Calculated properties

amorphous SiO₂ surface with 4.1 OH groups per nm², band of the skeletal bend at CH bonded to two C (mixed with the C-C stretch of CH bonded to two C; skeletal bend at C bonded to two C and Si; the highest in wavenumber of 3 such; one mode per cell) at the reacting site after the step O-H* + SiPh(OMe)3 → O-SiPh(OMe)2* + MeOH, simulation cell of 1.5 nm²
functional: PBEsol
remark: not checked against measurements; one small patch, and a learned potential made the glass; the product may have lower forms
out-of-plane IR intensity per cell: 8.3 km/mol

hydroxylated α-Al₂O₃(0001) with a bridging OH density of 15.3 nm⁻², band of the O-H stretch of OH bonded to Mo (one mode per cell) at the reacting site after the step O-MoF5* + H2O → O-MoF4(OH)* + HF (earlier: MoF6 binds at O-H and loses F as HF), simulation cell of 1.4 nm²
functional: PBEsol
remark: not checked against measurements; the product may have lower forms
out-of-plane IR intensity per cell: 38 km/mol

clean (2 × 1) Si(001) surface, band of the antisymmetric Si-H stretch of SiH2 bonded to C and Ge (one mode per cell) at the reacting site after the step SiH3CH3(g) → SiH2CH3* + H* (at neighbouring atoms of two dimers in one row (bare Ge and bare Ge)), simulation cell of 2.4 nm²
functional: PBEsol
remark: not checked against measurements; the product may have lower forms; rough, from few k-points
integrated IR absorption intensity per cell, summed over both in-plane polarisations: 98 km/mol

bare Ru(0001), band of the C-H stretch of CH3 bonded to N (the 4th highest in wavenumber of 5 such; 2 modes per cell) at the reacting site after the step Hf(NMe2)4 → Hf(NMe2)3* + NMe2*, 1.0 nm² cell
functional: r²SCAN+rVV10
remark: not checked against measurements; the product may have lower forms
out-of-plane IR intensity per cell: 1.2 km/mol

hydroxylated m-HfO₂(001) with 7.6 bridging OH/nm², band of the O-H stretch of hydrogen-bonded OH bonded to two Hf (3 modes per cell) at the reacting site before the step O-H* + HfCl4 → O-HfCl3* + HCl, simulation cell of 1.1 nm²
functional: r²SCAN+rVV10
remark: not checked against measurements
out-of-plane IR intensity per cell: 12 km/mol

bare beta-Si₃N₄ (0001), band of the C-H stretch of CH2 bonded to C and N (the 2nd highest in wavenumber of 3 such; 3 modes per cell) at the reacting site after the step Hf(NEtMe)4 → Hf(NEtMe)3* + NEtMe*, simulation cell of 1.5 nm²
functional: rev-vdW-DF2
remark: not checked against measurements; the product may have lower forms
out-of-plane IR intensity per cell: 23 km/mol

hydroxylated m-ZrO₂(-111) with 4.5 bridging OH/nm², band of the O-H stretch of OH bonded to two Zr (the higher in wavenumber of 2 such; one mode per cell) at the reacting site after the step O-H* + MoO2Cl2 → O-MoO2Cl* + HCl, simulation cell of 1.3 nm²
functional: PBEsol
remark: not checked against measurements; the product may have lower forms
out-of-plane IR intensity per cell: 20 km/mol

hydroxylated MgO(111), with 13.1 bridging OH per nm², band of the O-H stretch of OH bonded to three Mg (6 modes per cell) at the reacting site before the step O-H* + HfCl4 → O-HfCl3* + HCl, simulation cell of 0.9 nm²
functional: PBEsol
remark: not checked against measurements; rough, from few k-points
integrated IR absorption intensity per cell, summed over both in-plane polarisations: 0.0 km/mol

clean GaN(0001)-2×2 with Ga adatoms, band of the O-H stretch of OH bonded to Ga (one mode per cell) at the reacting site after the step H2O(g) → OH* + H* (at an adatom and the nearest rest atom (bare Ga and bare Ga)), 1.0 nm² cell
functional: PBEsol
remark: not checked against measurements; the product may have lower forms; rough, from few k-points
integrated IR absorption intensity per cell, summed over both in-plane polarisations: 130 km/mol

AlN(10-10) passivated with one NH₂ group on every outermost Al and one H atom on every outermost N, band of the C-H stretch of CH2 bonded to C and N (the highest in wavenumber of 3 such; one mode per cell) at the reacting site after the step N-H* + Hf(NEtMe)4 → N-Hf(NEtMe)3* + HNEtMe, simulation cell of 0.9 nm²
functional: rev-vdW-DF2
remark: not checked against measurements; the product may have lower forms
out-of-plane IR intensity per cell: 14 km/mol

Ge(100)-(2×1), with one H on each dimer atom, band of the Ge-H stretch of GeH bonded to three Ge (4 modes per cell) at the reacting site after the step Ge-H* + Hf(NEtMe)4 → Ge-Hf(NEtMe)3* + HNEtMe, 1.3 nm² cell
functional: rev-vdW-DF2
remark: not checked against measurements; the product may have lower forms
out-of-plane IR intensity per cell: 76 km/mol

clean Si0.25Ge0.75(001)-2×1, band of the Si-H stretch of SiH bonded to two Ge and Si (one mode per cell) at the reacting site after the step SiH2Cl2(g) → SiHCl2* + H* (at the two atoms of one dimer (bare Si and bare Si)), 2.5 nm² cell
functional: r²SCAN+rVV10
remark: not checked against measurements; this method's intensities are noisy on Si and Ge, and weak ones by twofold or more; the product may have lower forms
out-of-plane IR intensity per cell: 12 km/mol

Si₀.₅Ge₀.₅(100)-(2×1) with the single dangling bond of every dimer atom passivated by H, band of the Si-H stretch of SiH bonded to three Ge (one mode per cell) at the reacting site after the step Si-H* + Hf(NMe2)4 → Si-Hf(NMe2)3* + HNMe2, simulation cell of 1.2 nm²
functional: rev-vdW-DF2
remark: not checked against measurements; one random arrangement of the alloy; the product may have lower forms
out-of-plane IR intensity per cell: 16 km/mol